Simulation summary

| crystal | system | functional | remark | A_iso(77Se) of the atom with the highest spin population, q = +1 [MHz] |
|---|---|---|---|---|
| tungsten vacancy close to the a-Al2O3/ML-WSe2 interface | 3.2 Å deep in single-layer WSe2 (interface 2), Se-coordinated site, CN = 6 | HSE06+D3(BJ) | one site in one model; this method missed its lab check | 17.3 |